Compound  System  Functional  Surface energy γ [J m-2]
scheelite-type CsO4Tc  (001) face, 7.0 Å thick layer  r2SCAN  0.13